DFT results

CuInGeS4 [I-4] (+3% biaxial strain in the (100) plane) was studied in HSE06 hybrid DFT, where its calculated band gap equals 2.17 eV.

As measured, LaPtSi (I41md) has a band gap of 0 eV (tI12, a metal, no gap). lanthanum platinum silicide (LaPtSi) [I4_1md] was studied in HSE12, where its calculated band gap equals 0.00 eV.

BaZnGa3 [I-4m2] was studied in DFT-LDA, where its calculated band gap equals 0.00 eV.

Within vdW-DF2, K2MgGeS4 [I-42m] is found to have a calculated band gap of 2.22 eV.

Within WC, LaCo2NiCu2 intermetallic [Cccm] is found to have a calculated band gap of 0.00 eV.

Sr3BeN2O [P4/mmm] was studied in rSCAN, where its calculated band gap equals 1.50 eV.

Cs2Pb2STe2 [C2/m] was studied in HSE06 hybrid DFT, where its calculated band gap equals 1.35 eV.

Measurements on unstrained GeBi2Te4 (R-3m) find a band gap of 0.2 eV (0 K). GeBi2Te4 [R-3m] (lattice parameters set to SnBi2Te4 values) was studied in DD-r2SCANH, where its calculated band gap equals 1.03 eV.

Within r2SCAN meta-GGA, zinc cadmium mercury telluride (ZnCdHg2Te4) [P-42m] is found to have a calculated band gap of 0.38 eV.

Within HSE06 hybrid DFT, In3AlSb3As [Pmm2] is found to have a calculated band gap of 0.53 eV.

BiSeO [I4/mmm] (at 6 GPa) was studied in N12-SX, where its calculated band gap equals 1.15 eV.

SnGe3Si6 [Imm2] was studied in rev-vdW-DF2 (remark: doubtful: the gap is so narrow that the bands may be crossed or inverted), where its calculated band gap equals 0.10 eV.

KMgZnBO3Cl2 [R3] was studied in DD-RSH-CAM, where its calculated band gap equals 8.91 eV.

Cu2TeS [Cmc2_1] (lattice parameters set to Ag2TeS values) was studied in r2SCAN meta-GGA, where its calculated band gap equals 0.00 eV.

Within BLYP, CuInSn [F-43m] is found to have a calculated band gap of 0.00 eV.

CaRu2GeAs [I4mm] ((100) biaxial strain, ε∥ = +1%, ε⊥ = 0) was studied in r2SCAN meta-GGA, where its calculated band gap equals 0.00 eV.

Si2CGe [P-4m2] (ε_[100] = -1%, uniaxial) was studied in WC, where its calculated band gap equals 0.00 eV.

strontium scandium antimonide (SrScSb) [I4/mmm] was studied in HSE06 hybrid DFT, where its calculated band gap equals 0.00 eV.

lithium bismuth sulfide (LiBiS2) [R-3m] (-1.5% biaxial strain parallel to (0001)) was studied in DD-r2SCANH, where its calculated band gap equals 2.31 eV.

Within GW (G₀W₀@r2SCAN), YSeO3F [P21/m] is found to have a calculated band gap of 6.63 eV.

Within PBE0, Sc2InBN4 [Pm] is found to have a calculated band gap of 2.79 eV.

Within r2SCAN+D4, Bi4As2Se3S [Cm] is found to have a calculated band gap of 0.39 eV.

Within DFT-LDA, cesium vanadium sulfide (CsVS2) [C2/c] (lattice parameters set to CsVSe2 values) is found to have a calculated band gap of 0.00 eV.

Within HSE06 hybrid DFT, cadmium zinc sulfide (Cd3Zn5S8) [P3m1] is found to have a calculated band gap of 2.47 eV.